Task: estimate the HSE06@PBE result for trigonal ordered K0.5Li0.5S (P3m1, #156).
Answer: theoretical band gap Eg 2.20 eV